HSE06 predicts that interstitial Au in diamond cubic Si (Fd-3m) (charge 0, spin 1/2, about Td symmetry, nucleus: Si with 4 Si at 2.34 to 2.44 Å and 1 Au at 2.49 Å, 2.49 Å from the atom with the most spin, mean of 4 alike) (remark: this charge is never the stable one; probably depends on the cell's size) has a net spin on the atom (in its Voronoi cell) of 0.022 electrons, a net s spin on the atom (in its PAW sphere) of 0.005 electrons, a net p spin on the atom (in its PAW sphere) of -0.002 electrons and a net d spin on the atom (in its PAW sphere) of 0.006 electrons.
rev-vdW-DF2 predicts that substitutional I at a lattice site 3.9 Å below the stepped Ru(10-15) surface has a height of I above the clean surface's top atoms of -3.81 Å, a displacement of I from the lattice site of 0.07 Å, a distance from I to the nearest Ru of 2.71 Å, a Bader charge of I of 0.13 e and a largest displacement of a host atom of 0.18 Å.
B3LYP-D4/C-PCM predicts that the first transition state (TS1) along the pathway by which HCl breaks the V–O bond of VO(OH)2-OVO(OH)2 (a cluster representing V2O5) in water (3 further explicit waters, etchant at 1 mol/L, its parts already together, a path on which the metal first binds the new group; at this point: V-Cl forms and H transfer) has a V-O distance (bond to the leaving group) of 2.031 Å, a magnitude of the imaginary frequency of 691 cm-1, a V-Cl distance (forming bond) of 2.414 Å and an angle between the forming bond and the bond to the leaving group of 80 degrees.
optB88-vdW//r2SCAN+rVV10 predicts that the reaction Ru(EtCp)2 → C14H17Ru* + H* (by C-H scission, on the surface's metal atoms; Ru(EtCp)2 = bis(ethylcyclopentadienyl)ruthenium) at a full inhibitor layer of hexamethyldisilazane (bound by SiMe3(NHSiMe3) → Si2C6H18N* + ½ H2; 1.7 per nm²), less one molecule per cell, on bare TiN(100) (1.78 nm² cell) (remark: not checked against measurements; from a constrained structure, not a true saddle) has a transition-state energy (relative to the separated reactants) of -0.35 eV, an activation barrier (from the adsorbed state) of 1.15 eV and a shift of the transition-state energy by the inhibitor (inhibited less uninhibited surface, each at its best site) of -0.57 eV.
LDA on r2SCAN+rVV10 geometries predicts that a slab model of the orthorhombic Pca21 ZrO2 (001) surface (free-standing, 6 cation layers) (polar axis c, with 1 × (Cl⁻ added on the positive face and H⁺ added on the negative face) per 27 Å² cell) (remark: not checked against measurements; sensitive to the arrangement of H) has a vacuum level at the polarization's positive face minus that at its negative face of 0.27 eV.
r2SCAN predicts that a hydrogen interstitial defect in tungsten hemicarbide (P-31m) (another low site, H takes a site of C and pushes that atom out, H next to 6 W, host C displaced off the lattice sites, 0.42 Å from the nearest ideal C site) has a Bader charge of H of -0.50 e and a Bader volume of H of 3.6 Å³.
transition-state theory on RPBE//r2SCAN+rVV10 predicts that the etch step *NbO + *F → NbOF(g) (the Nb is an adatom, and takes F from the terrace) on Nb(110) with 7.3 F/nm² on the terrace (1.23 nm² cell) (remark: not checked against measurements; its electronic state is in doubt; the products lie above the transition state) has a log10 of the rate constant of crossing the barrier in s⁻¹ (25 °C) of 8.3, a log10 of the rate constant of crossing the barrier in s⁻¹ (250 °C) of 10.4 and a log10 of the rate constant of crossing the barrier in s⁻¹ (600 °C) of 11.5.
r2SCAN with HSE06 band edges gives an yttrium substitutional on niobium in ferroelectric lithium metaniobate a highest stable charge of 4 e and a lowest stable charge of -2 e.